Calculated properties

PET-MAD-S 1.6+D3(BJ) (machine-learned potential) predicts that In3Ga2AlP6 (Cm) (+2% uniaxial strain along [100]) has an E(ε) − E(0) of 3.413 meV/atom and a stress along the uniaxial loading direction (positive for tension) of 2.419 GPa.
DFT (PBE) gives GaAl₂N₃ (Cm) (+1% uniaxial strain along [100]) an E(ε) − E(0) of 0.938 meV/atom and a stress along the uniaxial loading direction (positive for tension) of 2.824 GPa.
DFT (PBEsol) gives Hf₂ZrTiO₈ (P2) (-1% biaxial strain in the (001) plane) an E(ε) − E(0) of 2.405 meV/atom and a mean biaxial stress (tension positive) of -2.736 GPa.
PET-MAD-S 1.6 (machine-learned potential) gives Ru₃Ir (Pmm2) (-1.5% biaxial strain in the (010) plane) an E(ε) − E(0) of 11.35 meV/atom and a mean biaxial stress (tension positive) of -9.279 GPa.
PET-OMat-S (machine-learned potential) gives HfTi₃Si₄ (Pm) (-1.5% uniaxial strain along [100]) an E(ε) − E(0) of 3.036 meV/atom and a stress along the uniaxial loading direction (positive for tension) of -4.196 GPa.
PET-OMat-S (machine-learned potential) predicts that TaTiSi₂ (R3̄m) (-1% biaxial strain in the (0001) plane) has an E(ε) − E(0) of 0.754 meV/atom and a mean biaxial stress (tension positive) of -0.792 GPa.
revPBE gives In₂AlSbAs₂ (P3m1) (+1.6% biaxial strain in the (0001) plane) an E(ε) − E(0) of 4.599 meV/atom and a mean biaxial stress (tension positive) of 1.447 GPa.
PET-OMAD-S+D3(BJ) (machine-learned potential) gives SiS2-type BeCl₂ (+4.5% uniaxial strain along [001], other dimensions held) an E(ε) − E(0) of 9.387 meV/atom and a stress along the uniaxial loading direction (positive for tension) of 3.197 GPa.
DFT-LDA predicts that a sheet of Sb₂SeTe₂ (-1.5% biaxial strain in its plane) has an E(ε) − E(0) of 3.783 meV/atom and an average in-plane stress σ2D (+ tensile, − compressive) of -1.379 N/m.
WC predicts that GeSb₂Te₄ (R3̄m) (+0.5% biaxial strain in the (0001) plane) has an E(ε) − E(0) of 0.328 meV/atom and a mean biaxial stress (tension positive) of 0.265 GPa.
DFT (PBE) gives Sn₂GeSi₃N₈ (Pm) (+0.75% shear strain between [010] and [100]) an E(ε) − E(0) of 0.108 meV/atom and a shear stress of 0.339 GPa.
SevenNet-0 (machine-learned potential) gives Na3Cl2Br (P-6m2) (-1.5% biaxial strain in the (0001) plane) an E(ε) − E(0) of 1.673 meV/atom and a mean biaxial stress (tension positive) of -0.756 GPa.
PET-MAD-S 1.6+D3(BJ) (machine-learned potential) gives rutile SnO2 (P42/mnm) (-0.75% biaxial strain in the (110) plane) an E(ε) − E(0) of 2.467 meV/atom and a mean biaxial stress (tension positive) of -4.362 GPa.
PET-OMat-S (machine-learned potential) gives HfSiO₄ (P2) (+3% shear strain between [001] and [010]) an E(ε) − E(0) of 0.866 meV/atom and a shear stress of 0.540 GPa.
DFT (PBE) predicts that Yb₂SO (P4/mmm) (+2% biaxial strain in the (001) plane, other dimensions held) (remark: 4f levels left out) has an E(ε) − E(0) of 8.790 meV/atom and a mean biaxial stress (tension positive) of 3.680 GPa.
PET-OMAD-S (machine-learned potential) gives cubic pyrochlore Pb₂Nb₂O₇ (-2.4% biaxial strain in the (001) plane) an E(ε) − E(0) of 12.01 meV/atom and a mean biaxial stress (tension positive) of -5.934 GPa.